## hexagonal La2O3 in P-3m1
PBEsol results
cell parameter a: 3.905 Å
unit-cell edge length c: 6.036 Å
ρ_calc: 6.789 g cm⁻³
average nearest-neighbor distance ⟨dNN⟩: 2.418 Å
minimum distance between any two atoms: 2.348 Å
observed: a = 3.938, c = 6.136 Å (P-3m1, 298 K), density = 6.51 g/cm³ (theoretical full density)

## Ga2Al2PAs3 in R3m, Zn substituting for Ga (next to 3 As and 1 P), 1 in 8
LDA results
cell parameter a: 3.921 Å
unit-cell edge length c: 38.70 Å
doped-site bond distance d_avg, averaged over the 4 nearest neighbours: 2.376 Å
relative change in volume per atom: -0.276 %